We ran r2SCAN on HSE06 geometries on a nearest-neighbor Li_Ga–Mn_Ga pair in GaN (charge -2, spin 2, about Cs symmetry, nucleus: N with 1 Mn at 1.85 Å, 2 Ga at 1.89 Å and 1 Li at 2.16 Å, 1.85 Å from the atom with the most spin) (remark: in a test radical the isotropic part was over 25% off the all-electron value) and found that its isotropic ¹⁴N hfcc is 0.89 MHz and its dipolar hyperfine coupling T of ¹⁴N (A∥ = A_iso + 2T) is -2.52 MHz.
When a nearest-neighbor N_O–Zr_La pair in hexagonal La2O3 (charge-state-specific ground-state geometry) is calculated with HSE06 (remark: not checked against measurements), the Ω_rel at q = 0 is -2.5 Å3, the dE_f/dε for biaxial strain in the (001) plane, tension positive, q = 0 is 74 meV/% and the formation energy change per unit tensile strain under [100] uniaxial stress, defect charge 0 is 13 meV/%.
When the aqueous cleavage of the Ge-O bond of Ge(OH)3-OSiH3 (a cluster model of SiGe's oxide) by H3PO4 (2 further explicit waters, etchant at 1 mol/L, associative path) is calculated with ωB97M-V/SMD//B3LYP-D4 (remark: this method missed its lab check), the Gibbs free energy of activation ΔG‡ at 25 °C for the greatest climb from the reactants or any previously reached minimum is 39.7 kJ/mol, the log10 of the Eyring rate constant per bond (s⁻¹) at 25 °C and 1 M etchant is 5.8 and the log10 of the dilute-limit bimolecular TST rate constant per bond in M⁻¹ s⁻¹ at 25 °C is 5.8.
We ran transition-state theory on RPBE with PBEsol's prefactor on one Ag adatom at the triangular-microfaceted B step of the Ru(0001) surface (remark: the same calculation in r2SCAN+rVV10 missed its lab check on barriers) and found that its rate constant k(25 °C) per path for descent of the step by hopping is 56000 s⁻¹, its rate constant k(100 °C) per path for descent of the step by hopping is 1.7e+06 s⁻¹, its rate constant k(250 °C) per path for descent of the step by hopping is 7.9e+07 s⁻¹ and its rate constant k(400 °C) per path for descent of the step by hopping is 6.7e+08 s⁻¹.
We ran harmonic transition-state theory on rev-vdW-DF2 on *PtF2 → *PtF + *F over Pt(111) (remark: this method missed its lab check on barriers) and found that its 200 °C forward rate constant, log10(k/s⁻¹) is 10.3, its 300 °C forward rate constant, log10(k/s⁻¹) is 10.8, its 400 °C forward rate constant, log10(k/s⁻¹) is 11.2 and its log₁₀(k_−1/s⁻¹), reverse step, per site with θ = 1 for each reacting adsorbate, T = 300 °C is 9.6.
We ran r2SCAN on HSE06 geometries on Lu_Hf in ferroelectric orthorhombic HfO2 (charge 0, spin 1/2, about C1 symmetry, nucleus: Hf with 7 O at 2.09 to 2.22 Å, 2.12 Å from the atom with the most spin) (remark: a lower, rearranged state exists; the defect's images may have set the spin's place; the electron may be partly the host's own; the isotropic part lacks core polarization) and found that its A_iso(¹⁷⁷Hf) is -15.1 MHz and its ¹⁷⁷Hf anisotropic hyperfine parameter b (A∥ = a + 2b) is -0.41 MHz.
We ran r²SCAN on V_N near the Si3N4/GaN interface on the polar faces of GaN (a-Si3N4/GaN(0001) Ga-face, interface 1, 3.4 Å into the a-Si3N4) (remark: one site in one model; shallow levels aren't counted) and found that its thermodynamically stable charge state for E_F at the GaN valence band maximum is 1 e.
We ran PBEsol (partly with r2SCAN force constants) + T-matrix and Boltzmann transport on N_i in ZnO (charge state +1, 2 unpaired electrons, free-carrier scattering neglected, defect concentration 1 × 10²⁰ cm⁻³) (remark: the same calculation in r2SCAN missed its lab check on dopants that give free carriers; the defect's scattering is probably a little low; leaves out scattering by the defect's spin or reorientation; from a small supercell, whose images affect the defect strongly; the longest shear waves are probably too slow) and found that its average inverse phonon lifetime due to defects at 0.5 THz is 0.022 ns⁻¹ and its average inverse phonon lifetime due to defects at 1 THz is 0.31 ns⁻¹.
We ran r2SCAN + spin-orbit coupling on LuAlSi (Cmcm, orthorhombic) (remark: not checked against measurements) and found that its ballistic conductance per unit area across the (111) plane is 0.453 ×10¹⁵ S/m² and its direction-averaged specific Sharvin conductance is 0.401 ×10¹⁵ S/m².
We ran optB88-vdW//rev-vdW-DF2 on the reaction SiH3N(CH3)2* → N(CH3)2* + SiH3* on Si-terminated Mo3Si(110) precovered with 3.7 N(CH3)2 per nm² (periodic surface cell of 1.35 square nanometres) (remark: the same calculation in rev-vdW-DF2 missed its lab check on clean surfaces' barriers; the layer rearranges into a higher form than its reference, and a lower one may exist; the search may have missed a lower arrangement of the layer) and found that its E_TS − E_IS, with the adsorbed reactant as initial state is 1.46 eV and its ΔΔE_TS (covered − clean, each vs. gas phase) is 0.66 eV.
When a nearest-neighbor C_O–Ti_In pair in bixbyite In2O3 (Ia-3, cubic) (charge +1, C1 symmetry, local vibrational mode: the 2nd highest of 2) is calculated with HSE06 at r2SCAN's lattice (remark: its lab check passed, but had no case like this), the ω_harm is 718 cm⁻¹.
When a nearest-neighbor O_As–Si_Al pair in AlAs (charge 0, C3v symmetry, local vibrational mode: the 2nd highest of 8, mostly of atoms other than the defect's O and Si) is calculated with RPBE at r2SCAN's lattice (remark: may lie within the host's longitudinal optical band), the harmonic wavenumber for a supercell of 64 lattice sites with single-k-point sampling is 410 cm⁻¹.
We ran r2SCAN+rVV10 on a rearranged form of fluorinated α-Al2O3(1-102), with terminal F and bridging F, after replacing 1.6 O per nm² by 2 F each (in-plane supercell area: 1.22 nm2) (remark: a rebuilt layer, which a real surface needn't reach) and found that its back-bond scission count per cell is 15.
When the reaction H2* + F* → HF* + H* on Si-terminated HfSi(210) (axes b < c < a) is calculated with RPBE//rev-vdW-DF2, the E_a relative to separately adsorbed reactants is 1.71 eV.
We ran LAK on r2SCAN geometries on an O atom (bonded to 1 In and 3 Zn; 2.39 Å from the defect) at an O vacancy holding one H (charge -1; as H on metal; the missing O was bonded to 2 In and 2 Zn; nearest metals In at 1.9 Å, Zn at 2.1 Å, Zn at 2.1 Å, In at 2.2 Å and Zn at 3.5 Å) in amorphous In-Zn mixed oxide with a molar In-to-Zn ratio of 1:2 (remark: such values missed their lab check; a learned potential made the glass; it may ionize in a larger cell; metals trap two of the electrons, and in HSE06 such forms are almost never as stable as charge +1) and found that its oxygen-17 quadrupolar coupling C_Q is -2.16 MHz.
When a top Sn atom (originally bonded to 5 O and 1 F) carrying 4 H (the surface has 4 F fewer) on fluorinated rutile SnO2(110), with 9.3 F per nm² (1.29 nm² cell) is calculated with r2SCAN+rVV10 (remark: a state may be metastable; sensitive to the slab's thickness), the Sn Bader charge is 1.51 e, the overall QTAIM (Bader) charge of the ligands is -1.29 e, the distance the Sn atom is displaced outwards is 3.45 angstrom and the number of unbroken bonds between the Sn atom and the surface is 0.
We ran r2SCAN with HSE06 band edges on Se_O in MgAl2O4 spinel (Fd-3m, cubic) (dopant-favourable growth limit, (Δμ_Se, Δμ_O) = (-0.04, -3.33) eV with respect to the elements) (remark: not checked against measurements) and found that its charge-state +2 formation energy (E_F at the VB maximum) is -0.27 eV, its charge-state +1 formation energy (E_F at the VB maximum) is 1.38 eV, its charge-state 0 formation energy (E_F at the VB maximum) is 3.68 eV and its defect formation energy at mid-gap is 3.68 eV.
We ran r²SCAN on a Ga atom (neighbours O at 1.86, 1.91 and 1.96 Å; nearest metal In at 3.08 Å; 1.82 Å from the defect) with the most spin in its sphere at an O vacancy with one H 3.7 Å away (charge 0; as H on metal; the missing O was bonded to 3 Ga; the metals nearest to the vacant site are Ga at 1.8 Å, Ga at 1.9 Å, In at 2.7 Å, Ga at 2.9 Å and Ga at 3.8 Å) in amorphous In-Ga oxide (In:Ga = 1:2) (remark: not checked against measurements; a learned potential made the glass; this method's Ga and In couplings were 30 to 70% too small in two measured radicals; the isotropic part lacks core polarization; this form is never the stable one in HSE06) and found that its ⁶⁹Ga isotropic hyperfine coupling constant is 2625 MHz, its principal value of A(⁶⁹Ga) with the smallest magnitude is 2561 MHz, its intermediate-magnitude principal value of the ⁶⁹Ga hyperfine tensor is 2561 MHz and its ⁶⁹Ga hyperfine tensor eigenvalue of greatest magnitude is 2752 MHz.
We ran r²SCAN on Mg at the Al Σ11 (332) symmetric tilt GB with [1-10] tilt axis (fcc) (Al substitutional site, 3.8 Å off the boundary plane, 1 solute/1.12 nm²) (remark: this method missed its lab check) and found that its segregation energy relative to a substitutional site in bulk Al (negative = favorable segregation) is 0.02 eV.
We ran PBE0-D3(BJ)/SMD//B3LYP-D4 on the aqueous cleavage of the Si-As bond of SiH2(OH)-AsH2 (a cluster model of arsenic-doped silicon) by HF with H3O⁺ (extra explicit H2O: 3, etchant: 1 mol/L, preassociated, mechanism: associative) (remark: this method missed its lab check) and found that its Gibbs free energy of activation ΔG‡ at 25 °C for the greatest climb from the reactants or any previously reached minimum is 52.5 kJ/mol and its log10 of the Eyring rate constant per bond (s⁻¹) at 25 °C and 1 M preassociated etchant is 3.6.
When a nearest-neighbor In_Si–Se_Si pair in Si (charge 0, spin 1/2, about C3v symmetry, nucleus: Si with 4 Si at 2.36 Å, 4.49 Å from the atom with the most spin, mean of 3 alike) is calculated with PBEsol on HSE06 geometries (remark: probably depends on the cell's size), the local spin population from Voronoi analysis is 0.002 electrons.
We ran optB86b-vdW on r2SCAN geometries on Sc_Au in Au (Fm-3m, cubic) (remark: not checked against measurements) and found that its dissolution energy of Sc, referenced to bulk Sc is -2.58 eV.
We ran transition-state theory with Eckart tunneling on ωB97M-V//ωB97X-D3(BJ) on the reaction of SiF2(CH3)2 with HF to form SiF3CH3 and CH4 in the gas phase (remark: this method missed its lab check on rates) and found that its log₁₀ reaction probability per collision (100 °C, high-pressure limit) is -22.6, its log₁₀ reaction probability per collision (200 °C, high-pressure limit) is -18.8, its log₁₀ reaction probability per collision (300 °C, high-pressure limit) is -16.2 and its log₁₀ reaction probability per collision (400 °C, high-pressure limit) is -14.4.
When an O atom (bonded to 1 Ga at 1.96 Å, 1 Hf at 2.02 Å and 2 Zn at 2.11 to 2.14 Å; 5.0 Å from the defect's centre; 0.3 Å into the amorphous InGa3Zn2O8 from the interface) at an O vacancy (charge +2; 1.1 Å into the amorphous HfO2 from the interface) in a stack of amorphous HfO2 on amorphous InGa3Zn2O8 is calculated with HSE06 (remark: one small model of the interface; includes a wider rearrangement of the stack), the IAO atomic charge of oxygen in the electronic ground state is -0.94 e.